Calculated properties

With DFT (PBE), we obtain for a S-on-N substitution (next to 1 Al and 4 Sc) in scandium aluminum nitride (ScAl2N3) [P-3m1] (sublattice concentration 1/18) a substitution energy of 3.32 eV.
With DFT-LDA, we obtain for a Ga-on-In substitution in Ni3InBi intermetallic [P-6m2] (sublattice concentration 1/6) (remark: doubtful: it includes the strain energy of another functional's geometry) a substitution energy of -0.04 eV.
Calculations on an In-on-Hg substitution in Cd2HgS2Se [P3m1] (sublattice concentration 1/4) with DFT (PBEsol) (remark: doubtful: it includes the strain energy of another functional's geometry) yield a substitution energy of -0.35 eV.
With SevenNet-0 (machine-learned potential), we obtain for a Sb-on-Ru substitution in rutile ruthenium(IV) oxide (sublattice concentration 1/8) a substitution energy of -0.98 eV.
With r2SCAN meta-GGA, we obtain for a Cd-on-Li substitution (site 1 of 2) in lithium sodium fluoride (Li4NaF5) [I4/mmm] (sublattice concentration 1/20) a substitution energy of 5.74 eV.
With DFT (PBEsol), we obtain for an O-on-N substitution (site 3 of 5) in scandium indium nitride (Sc3InN4) [Pmmm] (sublattice concentration 1/16) a substitution energy of -2.87 eV.
Calculations on an As-on-Si substitution (9-fold site) in pentatantalum trisilicide [Fmmm] (sublattice concentration 1/12) with PET-MAD-S 1.6 (machine-learned potential) yield a substitution energy of 0.71 eV.
Calculations on a Nb-on-Ti substitution (5-fold site) in lead zirconium titanium oxide (Pb3ZrTi2O9) [Pm] (sublattice concentration 1/4) with DFT (PBEsol) yield a substitution energy of 1.52 eV.
With rev-vdW-DF2, we obtain for an As-on-S substitution in WMoSTe3 [P3m1] (sublattice concentration 1/4) a substitution energy of 1.47 eV.
With MACE-MPA-0 (machine-learned potential), we obtain for a Si-on-N substitution in wurtzite indium(III) nitride (sublattice concentration 1/18) a substitution energy of 2.02 eV.
With DFT (PBEsol), we obtain for Cd substituting for Al in LaYAl2O6 [R32] (1 in 8) a substitution energy of 8.17 eV.
With MACE-MPA-0 (machine-learned potential), we obtain for a Sn-on-Al substitution in cesium silver aluminum chloride (Cs2AgAlCl6) [Fm-3m] (sublattice concentration 1/4) a substitution energy of 1.73 eV.
Calculations on Mg substituting for Ag in CsKAgScCl6 [F-43m] (1 in 4) with DFT (PBE) yield a substitution energy of -1.15 eV.
With DFT (PBEsol), we obtain for a Si-on-Ga substitution (site 2 of 2) in indium gallium aluminum nitride (In3Ga2Al3N8) [P3m1] (sublattice concentration 1/6) a substitution energy of -0.51 eV.
With DFT-LDA, we obtain for a Ge-on-Al substitution (next to 9 Al and 3 Mo) in MoAl5 intermetallic [P-1] (sublattice concentration 1/30) (remark: doubtful: it includes the strain energy of another functional's geometry) a substitution energy of 0.83 eV.
With PET-OMat-S (machine-learned potential), we obtain for a Ga-on-Al substitution (site 1 of 4) in aluminum hafnium zirconium carbide (Al4HfZrC5) [Cm] (sublattice concentration 1/12) a substitution energy of 1.24 eV.